Within r²SCAN, ScZr₃Ru₄ [Pmmm, #47] is found to have an optical absorption per unit volume of a small spherical particle in water between 400 and 700 nm of 10 μm²/μm³ and an optical absorption per unit volume of a small spherical particle in water between 700 and 1350 nm of 4.7 μm²/μm³.
BaAu₂Ge₂ [I4/mmm, #139] was studied in r²SCAN, where its optical absorption per unit volume of a small spherical particle in water between 400 and 700 nm equals 15 μm²/μm³ and its optical absorption per unit volume of a small spherical particle in water between 700 and 1350 nm equals 8.9 μm²/μm³.
Within r²SCAN, YRh₅As₂ [Immm, #71] is found to have an optical absorption per unit volume of a small spherical particle in water between 400 and 700 nm of 14 μm²/μm³ and an optical absorption per unit volume of a small spherical particle in water between 700 and 1350 nm of 4.1 μm²/μm³.
Ca₃Pd₈Pt [R3̄m, #166] was studied in r²SCAN, where its optical absorption per unit volume of a small spherical particle in water between 400 and 700 nm equals 21 μm²/μm³ and its optical absorption per unit volume of a small spherical particle in water between 700 and 1350 nm equals 4.7 μm²/μm³.
Within r²SCAN, Ba₃Mg₂In₉ [Immm, #71] is found to have an optical absorption per unit volume of a small spherical particle in water between 400 and 700 nm of 13 μm²/μm³ and an optical absorption per unit volume of a small spherical particle in water between 700 and 1350 nm of 4.2 μm²/μm³.
Within r²SCAN, Ti3MnRh2Al3 [P-62m] is found to have an optical absorption per unit volume of a small spherical particle in water between 400 and 700 nm of 9.8 μm²/μm³ and an optical absorption per unit volume of a small spherical particle in water between 700 and 1350 nm of 3.4 μm²/μm³.
Within r²SCAN+rVV10, K3AgSe4 [Immm] is found to have an optical absorption per unit volume of a small spherical particle in water between 400 and 700 nm of 4.4 μm²/μm³ and an optical absorption per unit volume of a small spherical particle in water between 700 and 1350 nm of 10 μm²/μm³.
SrLaPd₂Sb₂ [P6₃/mmc, #194] was studied in r²SCAN+rVV10, where its optical absorption per unit volume of a small spherical particle in water between 400 and 700 nm equals 19 μm²/μm³ and its optical absorption per unit volume of a small spherical particle in water between 700 and 1350 nm equals 7.8 μm²/μm³.
Within r²SCAN, HfTiSi [P6̄2m, #189] is found to have an optical absorption per unit volume of a small spherical particle in water between 400 and 700 nm of 16 μm²/μm³ and an optical absorption per unit volume of a small spherical particle in water between 700 and 1350 nm of 3.8 μm²/μm³.
Zn₇In₆ [R3̄m, #166] was studied in r²SCAN, where its optical absorption per unit volume of a small spherical particle in water between 400 and 700 nm equals 5.6 μm²/μm³ and its optical absorption per unit volume of a small spherical particle in water between 700 and 1350 nm equals 1.7 μm²/μm³.
Ca₃Pd₃Cu [Cmcm, #63] was studied in r²SCAN, where its optical absorption per unit volume of a small spherical particle in water between 400 and 700 nm equals 28 μm²/μm³ and its optical absorption per unit volume of a small spherical particle in water between 700 and 1350 nm equals 7.3 μm²/μm³.
BaAg2SbTe4 [I222] was studied in r²SCAN+rVV10, where its optical absorption per unit volume of a small spherical particle in water between 400 and 700 nm equals 12 μm²/μm³ and its optical absorption per unit volume of a small spherical particle in water between 700 and 1350 nm equals 4.6 μm²/μm³.
Hf2Cu4ZnAl [P-3m1] was studied in r²SCAN, where its optical absorption per unit volume of a small spherical particle in water between 400 and 700 nm equals 14 μm²/μm³ and its optical absorption per unit volume of a small spherical particle in water between 700 and 1350 nm equals 6.5 μm²/μm³.
Within r²SCAN, Sc₃Nb [I4/mmm, #139] is found to have an optical absorption per unit volume of a small spherical particle in water between 400 and 700 nm of 18 μm²/μm³ and an optical absorption per unit volume of a small spherical particle in water between 700 and 1350 nm of 4.4 μm²/μm³.
Within r²SCAN, ScTiZn₂ [P4/mmm, #123] is found to have an optical absorption per unit volume of a small spherical particle in water between 400 and 700 nm of 16 μm²/μm³ and an optical absorption per unit volume of a small spherical particle in water between 700 and 1350 nm of 5.4 μm²/μm³.
BaSrCuGa [R3m, #160] was studied in r²SCAN+rVV10, where its optical absorption per unit volume of a small spherical particle in water between 400 and 700 nm equals 50 μm²/μm³ and its optical absorption per unit volume of a small spherical particle in water between 700 and 1350 nm equals 5.9 μm²/μm³.